First-principles data

1. pyrochlore lutetium stannate: G0W0@r2SCAN (with r2SCAN's spin-orbit coupling added) calculated least direct gap by G0W0 with spin-orbit coupling 4.98 eV, calculated excess of the least direct gap over the band gap by G0W0 with spin-orbit coupling 0.00 eV